Formula; Space group; Case; Theory; Remark; Result; experimental value
Mn2Se6Zr; P-3m1; -; r2SCAN+rVV10; the magnetic order is undecided; "maximum magnetic moment on an individual atom 3.39 Bohr magnetons; magnetisation μ_0M 0.35 T; absolute value of the spin polarization at E_F 79 %; energy of the lowest non-ferromagnetic order relative to the ferromagnetic state 0.0 meV per magnetic atom"; -
PdSnS; P213; -; r2SCAN+rVV10; -; "modulus of rigidity 51 GPa; E 133 GPa"; -
Sr5FeMo4O15; C2/m; -; r2SCAN; -; bulk elastic modulus 180 GPa; -
Mo2O3 (molybdenum(III) oxide); R-3c; (01-12) face, on: anion; r2SCAN+U; -; anion-site hydrogen adsorption energy ΔE_ads 0.07 eV; -
ISSm(0001) slab; R-3m; -; r2SCAN+rVV10; 4f levels left out; "semilocal EA 3.71 eV; semilocal ionisation potential IP = E_vac − E_V 6.39 eV"; -
Pd7RhSb16Sm8; I-4m2; -; PBEsol; -; "D_calc 8.95 g/cc; signed distance to the hull of all other phases (positive above) 24 meV per atom; electronic DOS g(E_F) 0.65 per eV per atom"; -
Ru2O5; C2/c; -; r2SCAN; -; "elongation ratio of the Wulff shape 1.03; flatness of the equilibrium crystal habit 1.027; area fraction of the dominant facet family in the Wulff shape 22 %; average surface energy γ_avg of the Wulff particle 1.13 J/m2; E_form (5 nm NP) -0.936 eV/atom; sphericity of the Wulff shape 0.95"; -
AgCu2SbS4; I-42m; -; r2SCAN; -; "modulus of rigidity 22 GPa; E 59 GPa"; -
Hf32C31; Pm-3m; no spin; r2SCAN; -; average volume per atom 13 Å³/atom; -
monoclinic gallium telluride; C2/m; -; G₀W₀@r2SCAN; -; computed G0W0 band gap 1.93 eV; band gap = 1.8 eV (layered, 0 K)
Sn7VO16; R-3; -; r2SCANh; the magnetic order is undecided; total magnetic moment per atom 0.0 μB/atom; -
FeLa2Mn3Si4; P-4m2; -; r2SCAN; -; "maximum magnetic moment on an individual atom 3.61 Bohr magnetons; magnetisation μ_0M 0.18 T; absolute value of the spin polarization at E_F 4 %; energy of the lowest non-ferromagnetic order relative to the ferromagnetic state -105 meV per magnetic atom"; -
Ca2Rh2Zn; Immm; -; r2SCAN; -; mean formation energy of a set of vacancies 1.53 eV; -
2H-niobium diselenide; -; -; r2SCAN+rVV10; -; exfoliation energy normalised by in-plane area 22.64 meV Å⁻²; -
Hf2N (dihafnium nitride); P42/mnm; (110) face; r2SCAN; -; electron work function 3.6 eV; -
HfN4Zr5; C2/m; -; r2SCAN; -; total magnetic moment per atom 0.0 μB/atom; -
ZrSn; Fm-3m; -; r2SCAN; -; average volume per atom 25 Å³/atom; -
MnPt6Zr; P4/mmm; -; r2SCAN; -; "D_calc 17.48 g/cc; signed distance to the hull of all other phases (positive above) -5 meV per atom; E_coh 6.18 eV/atom; electronic DOS g(E_F) 0.68 per eV per atom"; -
Ca2HfO4; Pbam; -; r2SCAN+rVV10, quasi-harmonic to first order; -; coefficient of linear thermal expansion parallel to c at 300 K from DFT with the r2SCAN functional 8.1 10⁻⁶/K; -
Y2Sc3Rh2; C2/m; -; PBEsol; -; average volume per atom 22 Å³/atom; -
Fe5Ni4; I4/mmm; -; r2SCAN; -; heat of formation -0.1 eV/atom; -
RuTe2Th3; P4/mmm; -; r2SCAN+rVV10; the magnetic order is undecided; "maximum magnetic moment on an individual atom 0.54 Bohr magnetons; magnetisation μ_0M 0.09 T; absolute value of the spin polarization at E_F 35 %; energy of the lowest non-ferromagnetic order relative to the ferromagnetic state 3 meV per magnetic atom"; -
K2Se4SnZn(110) slab; I-42m; -; r2SCAN; may be polar; surface formation energy 0.9 J/m2; -
Ca16Cr15NbO48; P-1; -; r2SCAN+U; the magnetic order is undecided; "maximum magnetic moment on an individual atom 2.18 Bohr magnetons; magnetisation μ_0M 0.10 T; energy of the lowest non-ferromagnetic order relative to the ferromagnetic state -8 meV per magnetic atom"; -